With DFT (PBEsol), we obtain for FeSi-type rhodium monogermanide a rise of the phonon-limited resistivity with temperature at 300 K of 0.36 % per K.

Calculations on tetragonal PtHg2 in P4/mmm with DFT (PBEsol) yield a rise of the phonon-limited resistivity with temperature at 300 K of 0.34 % per K.

With DFT (PBEsol), we obtain for trigonal La2PI2 in P-3m1 a rise of the phonon-limited resistivity with temperature at 300 K of 0.36 % per K.

With DFT (PBEsol), we obtain for LuAg2 in I4/mmm a rise of the phonon-limited resistivity with temperature at 300 K of 0.35 % per K.